When ordered CdS0.5Te0.5 (R3m, No. 160) is calculated with DFT (r2SCAN), the computed lowest direct bandgap is 0.408 eV.
When B4P3N (Imm2) is calculated with v2-sregTM, the computed lowest direct bandgap is 0.831 eV.
When LiAuO2 (Cmcm) is calculated with DFT (r2SCAN), the computed bandgap energy is 1.31 eV.
We ran DFT-PBEsol on the Co-W-Al compound Co2WAl (P4/mmm, No. 123) and found that its N(E) within ~0.2 eV of EF is 0.455 states/eV per atom, its average band velocity magnitude at EF is 3.916 10⁵ m/s, its polycrystalline shear modulus in the Voigt-Reuss-Hill approximation is 147.1 GPa, its VRH Young's modulus is 369.1 GPa, its elastic stiffness coefficient c11 is 471.2 GPa and its elastic stiffness coefficient c12 is 124.6 GPa.
When lanthanum gold silicide (LaAuSi) (P63mc, No. 186) is calculated with MACE-MPA-0 (machine-learned potential) (remark: doubtful), the K0 is 67 GPa.
We ran DFT-PBEsol on K2LiIrCl6 (I4/m) and found that its K0 is 27 GPa.
When Mg2BeSe3 (Cc) is calculated with DFT-PBEsol, the volume per atom is 22.6 Å^3/atom.
We ran DFT (LDA) on HPbSeCl (C2/m) and found that its directional harmonic mean hole mass ⟨1/mh*⟩⁻¹ is 0.681 mₑ and its maximum zone-centre phonon frequency ω_max of the modelled cell is 2311 cm^-1.
When potassium gold selenide (KAuSe2) (P4/mbm, No. 127) (-1% biaxial strain in the (100) plane) is calculated with DFT-PBEsol (remark: doubtful), the average high-frequency dielectric constant is 8.169 and the zero-frequency electronic refractive index (directional average) is 2.858.
We ran DFT (r2SCAN) on HgZn3Te3S (Cm) and found that its electron effective mass is 0.10 mₑ.
We ran r²SCAN+rVV10+SOC on strontium lanthanum gold phosphide (SrLaAu2P2) (P-3m1, No. 164) (-1.2% uniaxial strain along [11-20]) and found that its volume per atom is 22.3 Å^3/atom.
When ordered Ge0.875Si0.125 (Cm, No. 8) is calculated with GFN1-xTB (tight binding) (remark: without LO-TO splitting), the maximum zone-center phonon frequency (no LO-TO splitting) is 310 cm^-1.
When calcium scandium lithium sulfide (CaScLiS3) (C2/m, No. 12) is calculated with PET-MAD-S 1.6 (machine-learned potential), the lowest Γ-point phonon frequency excluding acoustic modes (imaginary reported as negative) is 95.68 cm^-1.
When ordered Ga0.4Al0.6N (I4/mmm, No. 139) (+2.4% shear strain between [110] and [001]) is calculated with DFT-PBEsol (remark: without LO-TO splitting), the maximum zone-center phonon frequency (no LO-TO splitting) is 763 cm^-1.
We ran DFT (r2SCAN) on BaPAs (P21/m, No. 11) and found that its average distance from the P site to its 2 nearest neighbors is 2.313 Å.
We ran hybrid DFT (HSE06) on hafnium aluminum boride (Hf3Al2B4) (R32, No. 155) (+1.6% uniaxial strain along [1-100]) and found that its volume per atom is 12.5 Å^3/atom.